[DFT (PBEsol)] ScCu2N2Cl (P-6m2), V_N^× defect, 24-atom supercell, elemental reference states: formation enthalpy = -0.91 eV
[DFT (PBEsol)] KCrP2S7 (C2), V_S^× defect (site 4 of 4), 33-atom supercell, elemental reference states (remark: doubtful: it includes the strain energy of another functional's geometry): formation enthalpy = 1.50 eV
[SevenNet-0 (machine-learned potential)] NbVMo2S8 (P-6m2), neutral vanadium self-interstitial, 36-atom supercell, elemental reference states (remark: doubtful: it includes the strain energy of another functional's geometry): formation enthalpy = -1.15 eV
[LAK] Ge3Si (R-3m), Li_i^× defect, in the germanium-rich limit, using a cell of 32 atoms (remark: doubtful: it includes the strain energy of another functional's geometry): formation enthalpy = 0.93 eV